Calculated properties

Formula, Case, Functional, Shortest Sn–Rh interatomic distance involving the solute [Å], Shortest Sn–Al interatomic distance involving the solute [Å], Site volume of the Sn solute from Voronoi tessellation [Å³]
substitutional Sn at the Rh site of the Σ5 (310)[001] symmetric tilt grain boundary in CsCl-type RhAl, "most favorable segregation site, 1 solute per 0.84 nm²", r2SCAN, 2.49, 2.75, 16.5